Calculated properties

DFT-HSE06 predicts that LiTiPdGa (#216) has an electron effective mass of 1.68 m0.

DFT-HSE06 gives CaP2O6 (#12) an electron effective mass of 0.49 m0.

DFT-PBEsol predicts that InBAl3N5 (#160) has an electron effective mass of 0.33 m0.

DFT-r2SCAN predicts that ordered Al0.5Ga1.5S3 (#1) has an electron effective mass of 0.32 m0.

DFT-r2SCAN gives KGaO2 (#122) an electron effective mass of 0.39 m0.

v2-sregTM gives ScInAl2N4 (#166) an electron effective mass of 0.53 m0.

DFT-r2SCAN predicts that Ba2GaTaO6 (#225) (remark: doubtful) has an electron effective mass of 1.24 m0.

DFT-PBEsol gives SrSiN2 (Cmce) an electron effective mass of 0.42 m0.

PBEsol+D3(BJ) gives Ca2C3 (#58) an electron effective mass of 0.71 m0.

DFT-HSE06 gives Al4GaN3O3 (#25) an electron effective mass of 0.36 m0.

DFT-r2SCAN predicts that RbInC2O6 (#148) has an electron effective mass of 0.85 m0.

TASK predicts that AgZnVO4 (#82) has an electron effective mass of 1.51 m0.

TM gives CuScAl4O8 (#160) an electron effective mass of 0.47 m0.

DFT-r2SCAN predicts that BaTiN2 (#122) has an electron effective mass of 1.55 m0.

vdW-DF-C09 predicts that SrPbCdO2Br2 (#8) has an electron effective mass of 0.70 m0.

DFT-HSE06 gives K2NaGaI4 (P2/m) (remark: doubtful) an electron effective mass of 0.52 m0.

mBEEF gives CsKNa2Te2 (#99) an electron effective mass of 0.28 m0.

HLE17 predicts that Sb3GaS4Te2 (#8) has an electron effective mass of 0.53 m0.

rVV10 predicts that HfSn2S5Se (#8) (remark: doubtful: the gap is so narrow that the bands may be inverted) has an electron effective mass of 0.67 m0.

DFT-PBEsol gives MgPb2S3 (#71) an electron effective mass of 0.24 m0.

DFT-r2SCAN gives SrGeP2 (#122) an electron effective mass of 0.39 m0.

DFT-PBEsol gives Ag2CoBr4 (I-42m) (remark: doubtful) an electron effective mass of 7.43 m0.

r²SCAN+D3(BJ) predicts that BaSrZr2O6 (R3) has an electron effective mass of 0.54 m0.

TASK gives CdGa2HfO6 (#164) an electron effective mass of 0.36 m0.

PBEsol+D3 predicts that Ag2GaBTeSe3 (P1) has an electron effective mass of 0.13 m0.

DFT-HSE06 predicts that Cs3KH4 (Pm-3m) has an electron effective mass of 0.53 m0.

DFT-r2SCAN gives K4Na3AgO4 (#121) an electron effective mass of 0.37 m0.

DFT (LDA) predicts that Al4InP3Se3 (Pmm2) has an electron effective mass of 0.37 m0.

r²SCAN+D3(BJ)-ATM gives KMgBiCl6 (#149) an electron effective mass of 1.33 m0.

HLE16 predicts that BaSr2S3 (Immm) has an electron effective mass of 0.72 m0.

DFT (LDA) predicts that Ba2LuAsO6 (#225) has an electron effective mass of 0.38 m0.

DFT-r2SCAN predicts that BaLi2Te2 (I4/mmm) (remark: doubtful) has an electron effective mass of 0.43 m0.